DFT results

Within r2SCAN+rVV10, Hf2B3Sb [C2/m] (no spin) is found to have a mass density of 10.26 g/cm^3, an E_coh of 6.72 eV/atom and a N(EF) of 0.208 per eV per atom.

CrSnSbO6 [P42nm] was studied in DFT-r2SCAN, where its mass density equals 6.39 g/cm^3, its formation energy ΔEcp relative to the most competing phases equals -3 meV atom⁻¹ and its E_coh equals 4.86 eV/atom.

Within r2SCAN+U+rVV10, Zn2Mo3O8 [P63mc] is found to have a mass density of 6.40 g/cm^3 and a formation energy ΔEcp relative to the most competing phases of 87 meV atom⁻¹.

CsCu3O2 [P-3m1] was studied in r2SCAN+rVV10, where its mass density equals 4.88 g/cm^3, its formation energy ΔEcp relative to the most competing phases equals 6 meV atom⁻¹ and its E_coh equals 3.96 eV/atom.